Computed values

| Crystal | Case | Theory | Remark | Defect transition level above the valence band of InP for charge -1 → 0, without lattice relaxation after the transition [eV] | Energy gained by relaxing the defect in charge state 0 from the geometry of charge state -1 [eV] | Mass-weighted structural difference between the equilibrium geometries in charge states 0 and -1 [amu^½ Å] |
|---|---|---|---|---|---|---|
| interstitial H near the interface of HfO2 on In-terminated InP(001) | 1.5 Å into the InP from interface 2, the lower cation-terminated (001) face of InP against HfO2, bonded to 1 P at charge +1, bonded to 1 P at charge -1 | HSE06 hybrid DFT | one site in one model; one charge is only metastable; a charge may be bound only by the small cell; this method missed its lab check; includes rebonding | 0.63 | 0.94 | 10.0 |